First-principles data

At the MPB, on r2SCAN with the gap of HSE06 level, Ga4HfSn2GeO14 in P1 shows a min. wavelength for anomalous dispersion (negative β2) in a waveguide of 570 nm.
According to r2SCAN+U, LiCo4GaO8 in F-43m has a pressure coefficient dν/dP of the highest optical mode at Γ of 5.37 cm⁻¹ per GPa, a Grüneisen parameter γ of the highest Γ-point mode of 1.49, a Raman pressure coefficient ∂ω/∂p (highest-frequency Raman line) of 5.37 cm⁻¹ per GPa, a lowest mode Grüneisen parameter among Γ-point phonons above 50 cm⁻¹ of 0.26, a bulk modulus B under hydrostatic conditions of 205 GPa and an ω_max(Γ) without LO-TO splitting of 739 cm⁻¹.
According to r2SCAN+rVV10, Cs5SnAs2P in P21/c has an enthalpy of formation of -0.6 eV per atom.
According to r²SCAN, Sc2TiN3 in P-3m1 has a net magnetization of 0.0 μ_B/atom.
According to r²SCAN, MgTaVPt3Ge3 in Cm has a modulus of rigidity of 61 GPa and a modulus of elasticity in tension of 162 GPa.
According to r2SCAN, intrinsic part, bands filled at 300 K, Hf2TaRe3 in R-3m has a σSH (r2SCAN, spin ∥ spin current) of 130 ħ/e S/cm and a spin Hall conductivity (r2SCAN) of -635 ħ/e S/cm.
At the HSE level, TiSb2O5 in P21/m shows an enthalpy of formation of -2.0 eV per atom.
At the rev-vdW-DF2 level, NF3 in Fd-3 shows a mass density of 1.61 g cm⁻³ and an energy above the lowest-energy combination of other phases of 9 meV atom⁻¹.
At the r2SCANh level, ordered Ga0.5Al0.5Sb0.75As0.25 in C2 shows a theoretical minimum direct band gap of 1.54 eV, a theoretical band gap in the presence of spin-orbit coupling of 1.25 eV, a mass density of 4.83 g cm⁻³ and an energy above the lowest-energy combination of other phases of 39 meV atom⁻¹.
According to r2SCAN+U, rutile CrO2 has a theoretical VBM–CBM gap of 0.0 eV.
According to r²SCAN, Cs4ZnBeSn2Te8 in Cc has a mass density of 4.69 g cm⁻³, an energy above the lowest-energy combination of other phases of 2 meV atom⁻¹ and an energy of cohesion of 2.84 eV per atom.
At the r²SCAN level, SrCaZnP2 in Cmc21 shows an electronic contribution to the dielectric constant from r2SCAN of 8.17.
At the r2SCAN+rVV10 level, LiSiB6 in Imma shows a mass density of 2.33 g cm⁻³, an energy above the lowest-energy combination of other phases of 82 meV atom⁻¹ and an energy of cohesion of 5.67 eV per atom.
According to r²SCAN, CuAl4As3Te2 in I-4m2 has an enthalpy of formation of -0.5 eV per atom.
At the r²SCAN level, Fe5Ge6Te6 in P-3m1 shows an average volume per atom of 23 A^3/atom.
At the r²SCAN level, Pr3Os in Pnma shows an average volume per atom of 30 A^3/atom.
According to r²SCAN, Pt3Bi2S2 in I213 has an enthalpy of formation of -0.4 eV per atom.
According to r²SCAN, Nb2VMoSe6 in P6322 has a mass density of 6.62 g cm⁻³, an energy above the lowest-energy combination of other phases of 27 meV atom⁻¹ and an energy of cohesion of 4.80 eV per atom.
At the DD-RSH-CAM with spin-orbit coupling level, CsNa2Be6(BO3)5 in C2 shows a theoretical VBM–CBM gap of 9.1 eV.
At the r2SCAN+D4 level, Cd2Te3I4 in P-3m1 shows an incompressibility of 18 GPa.
At the r2SCAN+rVV10 level, AcP in Fm-3m (temperature: 300) shows a max. principal κL (300 K, BTE, r2SCAN) of 12.68 W/m-K, a mean κ_lat at 300 K with no phonon–isotope scattering (r2SCAN phonon BTE) of 12.68 W/m-K, a four-phonon scattering rate of heat-carrying phonons normalized to their total rate at 300 K (Boltzmann equation, r2SCAN functional) of 11.0 %, a mean free path above which phonons carry half of the heat at 300 K (Boltzmann transport, r²SCAN) of 126.9 nm, an a-axis lattice thermal conductivity at 300 K (r2SCAN, phonon BTE) of 12.68 W/m-K and a κ_lat,b (300 K, BTE, r2SCAN) of 12.68 W/m-K.
According to harmonic phonons in HSE06 (as a correction to r2SCAN's), PaNbO5 in Pnma (element: O) has a lowest HSE06 optical phonon frequency at Γ (negative if imaginary) of 50 cm⁻¹, a highest Γ-point phonon frequency without LO-TO splitting (HSE06) of 918 cm⁻¹, a lowest phonon frequency at cell-doubling wavevectors (HSE06, negative if imaginary) of 41 cm⁻¹, a HSE06 imaginary soft-mode frequency (most negative value, 0 if none) of 0 cm⁻¹, an upper limit of the phonon spectrum calculated with HSE06 of 919 cm⁻¹ and an average vibrational frequency calculated with the HSE06 hybrid functional of 331 cm⁻¹.
At the r²SCAN level, CsAl3GeSb2 in P42/mmc (temperature: 300) shows a lattice thermal conductivity κL in the c direction at 300 K from the phonon BTE with the r2SCAN functional of 1.83 W/m-K.
At the r2SCAN0 level, Ba2Hg(BO3)2 in Pbcn shows a theoretical minimum direct band gap of 5.14 eV, a mass density of 5.10 g cm⁻³ and an energy above the lowest-energy combination of other phases of 42 meV atom⁻¹.